Calculated properties

According to r²SCAN, AlInSc3N5 (No. 8) (+1.2% biaxial strain in the (100) plane) has a volume of 11.3 Å³ per atom. According to PBE, PtFeGe2 (No. 4) (+1.2% biaxial strain in the (001) plane) has a volume of 15.1 Å³ per atom. At the EAM (force field) level, MoCoNi (P3m1) shows a volume of 13.0 Å³ per atom. According to PBEsol, AlGaN2 (No. 8) (+0.5% uniaxial strain along [010]) has a volume of 10.9 Å³ per atom.